Calculated properties

crystal; symmetry; theory; result
CrMo4W7; P1; r2SCAN; "5d-projected electron count per W site in the occupied bands 4.9; centroid of the occupied W 5d PDOS (EF = 0) -3.10 eV; 4d-projected electron count per Mo site in the occupied bands 5.2; centroid of the occupied Mo 4d PDOS (EF = 0) -3.07 eV; 3d-projected electron count per Cr site in the occupied bands 5.0; centroid of the occupied Cr 3d PDOS (EF = 0) -2.31 eV"
ZnBiO3; P-1; r2SCAN; bulk modulus K 104 GPa
AlMg5Ca6; Immm; r2SCAN; "EFG tensor eigenvalue Vzz for Al -0.13 ×10²¹ V/m²; asymmetry parameter η of the Al EFG tensor 0.09; absolute value of the nuclear quadrupole coupling constant of aluminum 0.460 MHz; Al NQR frequency ν_NQR (highest line) 0.138 MHz"
Tl6SI4; P4/mnc; r2SCAN+rVV10; "shortest Tl–S distance 2.89 angstrom; shortest Tl–I distance 3.45 angstrom"
CoLiS2; P-3m1; r2SCAN shifted to the HSE06 gap; "calculated optical absorption onset relative to Eg 0.73 eV; direct absorption edge (α = 10 μm⁻¹) 2.54 eV; direct optical absorption coefficient α at λ = 589 nm 0.00 per μm; ideal PCE at 0.5 μm absorber thickness (direct transitions only) 8.0 %"
Mn3CeRa4O12; R-3m; r2SCAN+U; "mean atoms-in-molecules (AIM) basin volume for Ra 25.4 Å^3; mean atoms-in-molecules (AIM) basin volume for Ce 14.9 Å^3; mean atoms-in-molecules (AIM) basin volume for Mn 6.7 Å^3; mean atoms-in-molecules (AIM) basin volume for O 13.0 Å^3"
Pu3SeBr7; P3m1; r2SCAN+rVV10; "shortest Pu–Se distance 2.82 angstrom; shortest Pu–Br distance 2.87 angstrom"
V3Ti3N; Fd-3m; r2SCAN; "absorption cross section per particle volume (C_abs/V) for a small sphere immersed in water, 400 to 700 nm 12 μm²/μm³; absorption cross section per particle volume (C_abs/V) for a small sphere immersed in water, 700 to 1350 nm 4.4 μm²/μm³"
BaCa3Pt; I4mm; r2SCAN+rVV10; "orbital-resolved DOS at EF for Ba 5d (eV⁻¹ per Ba atom) 0.73; orbital-resolved DOS at EF for Ca 3d (eV⁻¹ per Ca atom) 0.25; orbital-resolved DOS at EF for Pt 5d (eV⁻¹ per Pt atom) 0.034"
V2Cs4Se7; C2/m; r2SCAN+rVV10; electron band mass 1.90 m_0
BaUI6; Cc; r2SCAN+rVV10 shifted to the HSE06 gap; "calculated optical absorption onset relative to Eg 0.09 eV; direct absorption edge (α = 10 μm⁻¹) 4.01 eV; direct optical absorption coefficient α at λ = 589 nm 0.00 per μm; ideal PCE at 0.5 μm absorber thickness (direct transitions only) 7.4 %"
Mg3Rh4Ge; R-3m; r2SCAN; V/N 14.2 Å³/atom
In3ZnMg12; P4/mmm; r2SCAN; "ε1 at 633 nm -28; ε2 at 633 nm 13"
K3Mo4O13F·3H2O; P-1; r2SCAN; "mean atoms-in-molecules (AIM) basin volume for K 19.8 Å^3; mean atoms-in-molecules (AIM) basin volume for Mo 9.2 Å^3; mean atoms-in-molecules (AIM) basin volume for O 16.5 Å^3; mean atoms-in-molecules (AIM) basin volume for H 2.2 Å^3; mean atoms-in-molecules (AIM) basin volume for F 16.0 Å^3"
AuPt3La2Ge4; P-4m2; r2SCAN; calculated electronic band gap 0.00 eV
Zn5AgPt4; P4/mmm; r2SCAN; "EFG tensor eigenvalue Vzz for Ag 4.02 ×10²¹ V/m²; asymmetry parameter η of the Ag EFG tensor 0.00"
YRh3Ga2; P6/mmm; r2SCAN; "shortest Rh–Ga distance 2.48 angstrom; shortest Y–Ga distance 3.21 angstrom"
C14H34CuN4O18S2; P-1; r2SCAN+rVV10; "shortest H–O distance 0.97 angstrom; shortest N–H distance 1.03 angstrom; shortest H–C distance 1.08 angstrom; shortest N–C distance 1.33 angstrom; shortest O–S distance 1.47 angstrom; shortest Cu–O distance 1.97 angstrom"
ordered CaGa0.5Al1.5; R-3m; r2SCAN; "orbital-resolved DOS at EF for Ca 3d (eV⁻¹ per Ca atom) 0.37; orbital-resolved DOS at EF for Ga 4s (eV⁻¹ per Ga atom) 0.051; orbital-resolved DOS at EF for Ga 4p (eV⁻¹ per Ga atom) 0.34; orbital-resolved DOS at EF for Al 3p (eV⁻¹ per Al atom) 0.32"
RuMnLaSi2; I-4m2; HSE06; calculated electronic band gap 0.00 eV
IrCoBa2; R3m; r2SCAN+rVV10; "absorption cross section per particle volume (C_abs/V) for a small sphere immersed in water, 400 to 700 nm 17 μm²/μm³; absorption cross section per particle volume (C_abs/V) for a small sphere immersed in water, 700 to 1350 nm 6.9 μm²/μm³"
Zn4AuLa; Cmcm; r2SCAN; "average partial charge on lanthanum by Bader partitioning 1.46 e; average partial charge on gold by Bader partitioning -1.11 e; average partial charge on zinc by Bader partitioning -0.09 e"
RbMnC2O6; P-1; r2SCAN+U; "shortest C–O distance 1.26 angstrom; shortest Mn–O distance 1.94 angstrom; shortest Rb–O distance 2.86 angstrom"
RePa3Cs2O12; R-3m; r2SCAN; "conduction-band effective mass parallel to the ab plane 5.8 m_0; electron effective mass along the c axis 23 m_0"
Rh2ZnSn; Fm-3m; r2SCAN; V/N 14.9 Å³/atom
Na2CuSb2; C2/m; r2SCAN+rVV10; calculated electronic band gap 0.00 eV
AlCoF6; P-1; r2SCAN+U; "elastic tensor component C44 74.4 GPa; elastic tensor component C55 70.7 GPa; elastic tensor component C66 56.9 GPa; elastic tensor component C14 -35.0 GPa; elastic tensor component C15 2.8 GPa; elastic tensor component C16 6.5 GPa"
sodium hexachloroniobate; P21/c; r2SCAN+rVV10; "band gap pressure coefficient -29.0 meV/GPa; calculated band gap volume deformation potential 0.42 eV; calculated slope of the minimum direct gap vs. ln(V/V0) 0.27 eV; bulk modulus under hydrostatic loading 14.5 GPa"
ScLiNa2F6; P21/c; r2SCAN; non-SOC r2SCAN band gap 7.89 eV
TlCs2SbF6; R3; r2SCAN; "conduction-band effective mass parallel to the ab plane 0.81 m_0; electron effective mass along the c axis 0.80 m_0"
Mg4P6N12Se; I-43m; r2SCAN; valence-band separation Ev1 − Ev2 0.00 eV
AlPuSiH; P-6m2; r2SCAN; DOS(EF) 0.074 per eV per atom